Computed values

* PbCo2La2Ge3Si2 in No. 8: DFT (r2SCAN) ΔEf -0.47 eV per atom
* V2Ni2Au in P4/mbm: SevenNet-l3i5 (machine-learned potential) ΔEf -0.08 eV per atom
* Sc2KI6 in No. 162: DFT (LDA) (remark: doubtful: it includes the strain energy of another functional's geometry) ΔEf -1.59 eV per atom
* LaYRu2CSi2 in Cm: DFT (r2SCAN) ΔEf -0.82 eV per atom